{"formula": "free-standing wz-ZnO(0001) (bulk space group P6_3mc, thickness of 7 cation layers)", "case": "2×2 surface cell, positive face with 2 OH⁻ added, negative face with 2 H⁺ added, 1 Mg replacing Zn per 36 Å² cell, located in the middle layers", "xc": "PBEsol on r²SCAN+rVV10 geometries", "remark": "not checked against measurements", "solution energy (taking up rock-salt MgO and giving off wurtzite ZnO) [eV per Mg]": 0.189}